DFT results

According to WC, a neutral Ti-on-Cu antisite (16-fold site) in TiCu5 (F-43m) (24-atom cell) has a density of electronic states g(E) within roughly 0.4 eV on either side of the Fermi level of 0.870 states/eV per atom.
At the DFT-HSE06 level, S at the O position (site 2 of 5) in Y$_3$WO$_7$ (No. 20) (sublattice concentration 1/28) shows a density of electronic states g(E) within roughly 0.4 eV on either side of the Fermi level of 0.001 states/eV per atom.
According to AM05, Re substituting for W in WAlO4 (Cmmm) (1 in 4) (remark: doubtful: it includes the strain energy of another functional's geometry) has a substitution energy E$_{sub}$ of 1.4 eV.
At the DFT-PBEsol level, In at the Ge position in GeS$_2$ (No. 122) (sublattice concentration 1/16) (remark: doubtful: the moment doesn't fit the electron count, so bands are partly filled on this k-mesh) shows a calculated width of the largest electronic gap close to E$_F$ of 2.233 eV and a calculated occupied-unoccupied gap of 0.000 eV. Experiment gives undoped GeS2 (phase not stated) a band gap of 3.4 eV.
At the DFT-r2SCAN level, Ba$_2$SrCaTi$_4$O$_{12}$ (No. 107) (remark: doubtful) shows an electron effective mass of 0.65 m_0.
According to DFT-r2SCAN, a slab model of the (100) surface of Ag$_8$Ge (about 9 Å thick, with lithium in place of the outermost silver) (remark: doubtful) has a density of electronic states g(E) within roughly 0.2 eV on either side of the Fermi level of 0.421 states/eV per atom.
According to DFT-PBEsol, the Hf$_2$MnRh(110) surface (No. 225) (t$_{film}$ = 9.0 Å) has an electron work function of 4.3 eV.
According to vdW-DF3-opt2, the (101) surface of Nb5Al3 (I4/mcm) (4.5 Å film) (remark: doubtful: it includes the strain energy of another functional's geometry) has a surface energy σ of 2.2 J/m2.
According to HSE03, the (001) surface of foordite (SnNb$_2$O$_6$) (t$_{film}$ = 11.1 Å) has an electron affinity of 4.1 eV.
According to rev-vdW-DF2, CaPtAl (No. 57) (remark: doubtful: it includes the strain energy of another functional's geometry) has a ΔH$_f$ of -0.9 eV atom⁻¹.
According to DFT (LDA), Ag$_2$BiSbF$_8$ (No. 139) has an electron effective mass of 0.48 m_0.
According to DFT-PBEsol, the (010) surface of Zr6N5O (C2/m) (14.5 Å film) has an electron work function of 3.4 eV.
At the DFT-r2SCAN level, a neutral Hf vacancy (13-fold site) in Hf6MnSn2 (P-62m) (27-atom cell, from the pure elements) shows a defect formation energy of 2.3 eV.
At the DFT-PBEsol level, NiCuF$_6$ (No. 148) shows a V/N of 11 A^3/atom.
At the rev-vdW-DF2 level, I substituting for Se in CaLa2Se4 (I-42d) (1 in 16) (remark: doubtful: it includes the strain energy of another functional's geometry) shows a substitution energy E$_{sub}$ of 1.4 eV.
According to PBEsol+SOC, Pt at the Cu position in B2 PdCu (dopant: Pt, 12.5%) has a density of electronic states g(E) within roughly 0.4 eV on either side of the Fermi level of 0.820 states/eV per atom.
At the DFT-PBEsol level, a slab model of the (110) surface of Y$_5$Te (about 13 Å thick, with lutetium in place of the outermost yttrium) shows an electron work function of 3.0 eV.
According to DFT-r2SCAN, ZrMo$_2$O$_8$ (No. 15) has an average distance between Mo and its 5 nearest neighbours of 1.875 angstrom.
At the Stillinger-Weber (force field) level, ordered HgSe$_{0.2}$Te$_{0.8}$ (No. 82) shows a lowest zone-center optical phonon frequency (negative if imaginary) of 51.47 cm⁻¹.
According to HLE16, an atomically thin sheet of AlPS$_4$ (No. 12) (2L) has an electron effective mass of 0.61 m_0.
According to PET-OMat-S (machine-learned potential), LaPt$_2$SnP (No. 129) (remark: without LO-TO splitting) has a highest optical phonon frequency at Γ of 301 cm⁻¹.
At the DFT-PBEsol level, YFeGe (No. 139) shows a density of electronic states g(E) within roughly 0.2 eV on either side of the Fermi level of 0.493 states/eV per atom, a spin polarization around the Fermi energy of -25.93 %, a Hill shear modulus of 59.74 GPa, a VRH Young's modulus of 148.8 GPa, an elastic tensor component C$_{11}$ of 198.6 GPa and an elastic tensor component C$_{12}$ of 44.19 GPa.
At the rVV10 level, GeSb$_4$Se$_7$ (No. 164) shows a calculated occupied-unoccupied gap of 0.040 eV.
According to optPBE-vdW, Rh at the Ag position in Ti$_2$Ag (No. 139) (sublattice concentration 1/9) has a density of electronic states g(E) within roughly 0.4 eV on either side of the Fermi level of 0.786 states/eV per atom.
According to DFT-r2SCAN, a neutral Nb-on-Ta antisite in TaNb3C2 (Pmn21) (24-atom cell) has a density of electronic states g(E) within roughly 0.4 eV on either side of the Fermi level of 0.331 states/eV per atom.
According to PET-OMAD-S (machine-learned potential), Hf$_3$Rh$_2$CuGaAl$_2$ (No. 38) has a bulk modulus B$_0$ of 142 GPa.
According to DFT-HSE06, TmAgSe$_2$ (No. 19) has a net spin moment of 0.5 μB/atom.
At the DFT-r2SCAN level, Ta$_2$Nb$_5$Rh (No. 139) shows a density of electronic states g(E) within roughly 0.4 eV on either side of the Fermi level of 0.797 states/eV per atom.
At the DFT-HSE06 level, Cd at the Au position (site 1 of 3) in Sr$_2$MgAu$_4$In$_3$ (No. 21) (sublattice concentration 1/12) shows a density of electronic states g(E) within roughly 0.4 eV on either side of the Fermi level of 0.412 states/eV per atom.
According to mBEEF, MgPb$_4$S$_2$Se$_3$ (No. 8) has a calculated width of the largest electronic gap close to E$_F$ of 0.686 eV and a calculated occupied-unoccupied gap of 0.686 eV.
According to PET-OMAD-S (machine-learned potential), Pd substituting for Ir in TaIr2Cu (I4/mmm) (1 in 16) has a substitution energy E$_{sub}$ of 0.0 eV.
At the DFT-HSE06 level, CaMg2Cu2 (C2/m) shows a density of electronic states g(E) within roughly 0.4 eV on either side of the Fermi level of 0.365 states/eV per atom.